## ordered Cd0.5Zn0.5Se in P-4m2
Stillinger-Weber (force field) results
single-crystal elastic constant C44: 30.72 GPa

## Au4InGe in R3
PET-OMAD-S (machine-learned potential) results
single-crystal elastic constant C44: 28.24 GPa
Poisson's ratio from the Hill-averaged bulk and shear moduli: 0.444
aggregate compressional wave velocity V_P: 3.010 km/s
transverse acoustic velocity v_T in polycrystalline form: 0.957 km/s
elastic Debye temperature θ_D: 124.0 K